| Compound | Space group | Case | Theory | Remark | Result |
|---|---|---|---|---|---|
| formation of AlH<sub>2</sub>* and hfac* from AlH<sub>2</sub>(hfac)* on the Cu(111) substrate | - | hfac: hexafluoroacetylacetonate | harmonic transition-state theory on RPBE//rev-vdW-DF2 | a bond is so stretched that an adsorbate may be little more than its pieces; DFT didn't follow the whole path | log10 of the forward rate constant in s⁻¹ at 200 °C -8.7; log10 of the forward rate constant in s⁻¹ at 300 °C -4.8; log10 of the forward rate constant in s⁻¹ at 400 °C -2.0 |
| RhSi | #62 | beryllium-for-rhodium substitution, chemical potentials bounded by the elemental phases or spontaneous vacancy formation, competing compounds not considered | optB86b-vdW on r2SCAN geometries | not checked against measurements | solution energy of Be under Rh-rich conditions, relative to bulk Be 2.09 eV; solution energy of Be under Si-rich conditions, relative to bulk Be 0.52 eV |
| amorphous InGaZnO4 (cooled at 3 K/ps) | - | hydroxyl's O at interstitial H (charge -1; with two electrons trapped on metals) | HSE06 ΔSCF on r2SCAN geometries | a learned potential made the glass; without the cell's charged background, about 0.2 eV higher per unit of positive charge; some sites may ionize in a larger cell; some sites aren't minima in HSE06; most sites include a lasting rearrangement of the glass; most sites are probably less stable than at charge +1 | average O 1s BE shift for the 4 sites with 1 In and 1 Zn nearest neighbors (vs. the O mean in the defect-free film) 0.26 eV |
| an As dangling bond (backed by two Ga and one Al) with added Cl near the interface of Al2O3 on As-terminated GaAs(001) | - | 1.0 Å into the GaAs from interface 2, the lower As-terminated (001) face of GaAs against Al2O3 | HISS | one site in one model; shallow levels aren't counted; a lower structure may be missing; the passivant also bonds to other atoms | stable charge from the valence band maximum to the conduction band minimum of GaAs 0.00 e |
| argutite (GeO<sub>2</sub>) | - | germanium vacancy, net magnetization 2 μB (q = 0), 1 μB (q = -1) | HISS | the same atoms are lower as another defect; such barriers missed their lab check, and real ones can be far lower | ΔE<sub>b</sub> for electron capture, q = 0 (classical, from potential energy curves along the configuration coordinate) 0.19 eV; ΔE<sub>b</sub> for e⁻ capture (Marcus), initial charge state 0 0.27 eV; classical hole capture barrier at charge -1 from the configuration coordinate diagram 0.27 eV; Marcus hole-capture barrier, q = -1 0.11 eV |
| HfO<sub>2</sub> | #29 | complex of an aluminum-for-hafnium substitution and a scandium-for-hafnium substitution, charge -1, spin 1/2, about C1 symmetry, nucleus: O with 1 Sc at 2.04 Å and 2 Hf at 2.09 to 2.15 Å, 2.81 Å from the atom with the most spin | PBEsol on HSE06 geometries | this charge is never the stable one; the electron may be partly the host's own | isotropic part of the ¹⁷O hyperfine tensor -5.78 MHz; uniaxial hyperfine constant b of the oxygen-17 nucleus (A∥ = a + 2b) -9.03 MHz; ¹⁷O quadrupolar coupling constant C<sub>Q</sub> 1.40 MHz; net spin within the atom's Voronoi cell 0.057 electrons |
| gas-phase dissociative ionization e⁻ + Ga(NMe2)3 → Ga(NMe2)2 + NMe2⁺ (rearranged) + 2 e⁻ | - | - | ωB97M-V//ωB97X-D3(BJ) | not checked against measurements | thermodynamic threshold (T = 0 K) 8.93 eV |
| CH<sub>3</sub>C(CH<sub>2</sub>)NCH adsorbate on a Ni/Si-terminated NiSi(010) slab (bulk axes b < a < c) | - | - | r2SCAN+rVV10//rev-vdW-DF2 | the same calculation in rev-vdW-DF2 missed its lab check | formation energy taking CH<sub>4</sub>(g), NH<sub>3</sub>(g) and H<sub>2</sub>(g) as reference states 3.31 eV |
| CoAl | #221 | sheared along [001] on (110), cell otherwise free to relax | r²SCAN | run without spin, though a magnetic state lies lower at the highest stress | true shear stress at a shear strain of 1.4% 2.31 GPa; true shear stress at a shear strain of 3.5% 5.72 GPa; true shear stress at a shear strain of 7% 11.1 GPa; true shear stress at a shear strain of 10.5% 15.8 GPa; true shear stress at a shear strain of 14% 19.7 GPa; true shear stress at a shear strain of 17.5% 22.6 GPa |
| polar Pca2₁ phase of Hf<sub>0.5</sub>Zr<sub>0.5</sub>O<sub>2</sub> with 6.25 cat.% Lu and compensating vacancies on 1.56% of O sites | - | coherent with the (111) plane of the polar phase at -2% biaxial strain, in its own most stable orientation, one SQS supercell (Hf<sub>15</sub>Zr<sub>15</sub>Lu<sub>2</sub>O<sub>63</sub>) | HSE06 on r2SCAN+rVV10 geometries | not checked against measurements | highest occupied electronic level measured from that of the polar Pca2_1 film, with energies lined up at the anions 0.00 eV; CBO with respect to the polar Pca21 film, aligned at the anions 0.00 eV |
| a-GaZnO (Ga:Zn = 2:1) | - | Ga atom (bonded to 4 O at 1.83 to 1.91 Å), defect-free quenched configuration #8 | HSE06 on r2SCAN geometries | such values missed their lab check; a learned potential made the glass | ⁷¹Ga quadrupole coupling constant (C_Q) 21.8 MHz |
| adsorbed Zr(CH<sub>3</sub>)F<sub>3</sub> on the Al-terminated ZrAl<sub>3</sub>(110) slab in the D0₂₃ structure | - | - | rev-vdW-DF2 | - | net charge of the adsorbed species by Bader analysis -1.78 e; work function change upon adsorption at one adsorbate per 1.47 nm² -0.24 eV; maximum harmonic vibrational wavenumber of the adsorbate 2971 cm^-1 |
| amorphous indium gallium zinc oxide with an atomic ratio of In:Ga:Zn = 3:1:1 | - | O atom (bonded to 2 In and 1 Zn; 2.59 Å from the defect) at interstitial H (charge -1; as a hydroxyl; nearest metals Zn at 2.5 Å, In at 2.6 Å, In at 2.6 Å, Ga at 2.6 Å and In at 2.9 Å) | r²SCAN | not checked against measurements; a learned potential made the glass; metals trap two of the electrons, and in HSE06 such forms are almost never as stable as charge +1; includes a lasting rearrangement of the glass; without the cell's charged background, about 0.2 eV higher per unit of positive charge; with the core hole its sign may differ | O 1s binding energy shift without final-state effects, relative to the O average in the defect-free film -0.46 eV; defect-induced initial-state shift in the O 1s binding energy of the same atom 0.14 eV |
| A-type La<sub>2</sub>O<sub>3</sub> | - | titanium-for-lanthanum substitution, net spin moment: 1 μB for charge 0, 0 μB for charge -1, metastable defect configuration for charge -1 | HISS | a lower electronic state was found; from an extrapolated curve; such barriers missed their lab check, and real ones can be far lower | ΔE<sub>b</sub> for electron capture, q = 0 (classical, from potential energy curves along the configuration coordinate) 0.16 eV; ΔE<sub>b</sub> for e⁻ capture (Marcus), initial charge state 0 0.18 eV |
| antipolar orthorhombic (Pbca) HfO<sub>2</sub> co-doped with 6.25 cat.% Al and 6.25 cat.% Nb | - | coherent with the (001) plane of the polar phase at -2% biaxial strain, in its own most stable orientation, one SQS supercell (Hf<sub>28</sub>Al<sub>2</sub>Nb<sub>2</sub>O<sub>64</sub>) | DFT-LDA | not checked against measurements | short lattice constant of the pseudocubic cell 4.842 Å; second-longest pseudocubic lattice parameter 5.075 Å; length of the longest pseudocubic cell edge 5.148 Å |
| rutile TiO<sub>2</sub> | #136 | complex of a fluorine-for-oxygen substitution and a magnesium-for-titanium substitution, charge 0, spin 1/2, about C1 symmetry, nucleus: Ti with 6 O at 1.85 to 2.11 Å, 2.11 Å from the atom with the most spin | HSE | this charge is never the stable one | net p-electron spin within the atom's projector augmented-wave sphere -0.003 electrons; atomic d spin population ρ<sub>d</sub> (PAW sphere) -0.020 electrons |
| reaction Co(iPr-amd)2* → Co(iPr-amd)* + iPr-amd* on Si-terminated CoSi2(111) precovered with 5.4 Cl per nm² | - | 1.49 nm² cell, iPr-amd: N,N'-diisopropylacetamidinate | RPBE//rev-vdW-DF2 | includes a transfer of charge that depends on the cell, and is probably overstated; a lower path may have been missed; may be bound too weakly, as this method favours another spin | forward barrier E<sub>a</sub>,fwd, referenced to the adsorbed reactant 3.52 eV |
| fivefold site of CrF<sub>3</sub>(01-12) | - | reaction Cr* + F* + SiCl4(g) → CrCl* + SiFCl3(g) at a top Cr atom (originally bonded to 5 F), surface unit cell of 1.27 nm² | r2SCAN+rVV10 | not checked against measurements; a state may be metastable | ΔE<sub>uptake</sub> of the ligand -0.72 eV |
| Ta(NtBu)(NEt2)3 adsorbed on fluorinated bixbyite In2O3(111), with 3.4 bridging F per nm² | - | non-dissociative adsorption, θ = 0.56 nm⁻² | r2SCAN+rVV10 | a bond of the surface opens | shortest bond length between an N atom of the adsorbate and an In atom of the surface 2.31 Å; shortest bond length between an Ta atom of the adsorbate and an F atom of the surface 2.16 Å; largest adsorption-induced change in Ta-N bond length 0.231 Å; largest adsorption-induced change in C-N bond length 0.035 Å; largest adsorption-induced change in C-H bond length -0.015 Å |
| amorphous In-Zn oxide (In:Zn = 1:2) | - | In atom (bonded to 6 O; 3.84 Å from the defect) at interstitial H (charge -1; as H on metal; nearest metals Zn at 1.6 Å, In at 2.2 Å, Zn at 2.4 Å, Zn at 3.1 Å and In at 3.3 Å) | LAK on r2SCAN geometries | such values missed their lab check, which had only other elements; a learned potential made the glass; usually not the lowest form at this charge | ¹¹⁵In quadrupole coupling C_Q (eQV_zz/h) 99 MHz |
| the gas-phase oxidative addition MoCp(CO)(NO) + HBr → MoHCpBr(CO)(NO) | - | - | ωB97X-D3(BJ) (ωB97X-V for some structures) | the path may end in a higher isomer of the product | ΔS of reaction at 1 bar and 298 K -151.4 J/(mol K); ΔZPE of reaction 10.9 kJ mol⁻¹ |
| wurtzite GaN | - | complex of a beryllium-for-gallium substitution and an interstitial beryllium atom, charge +1, Cs symmetry, local vibrational mode: the highest of 10, shared by the defect's Be and Be | PBEsol at r2SCAN's lattice | - | harmonic frequency 1050 cm^-1 |
| amorphous In-Ga-Zn oxide (In:Ga:Zn = 1:3:6) | - | O atom (bonded to 2 Ga and 1 Zn; 1.67 Å from the defect) at an O vacancy holding one H (charge -1; as H on metal; the missing O was bonded to 2 Ga and 1 Zn; nearest metals Ga at 1.7 Å, Zn at 1.9 Å, Ga at 2.5 Å, Zn at 3.2 Å and Ga at 3.3 Å) | LAK on r2SCAN geometries | such values missed their lab check; a learned potential made the glass; it may ionize in a larger cell; metals trap two of the electrons, and in HSE06 such forms are almost never as stable as charge +1 | ¹⁷O C_Q 3.04 MHz |
| C vacancy near the interface of a SiO<sub>2</sub> layer on 4H-SiC(1-100) | - | on the 4H-SiC side, 2.1 Å from interface 2, site with 4 Si nearest neighbors | HISS | one site in one model; the same calculation in HSE06 missed its lab check | effective correlation energy U for defect charge q = -1 0.29 eV |